Crystal; Space group; Functional; Magnetization M [Bohr magnetons per atom]
Rh2AuZn2; Pmma, #51; DFT-r2SCAN; 0.00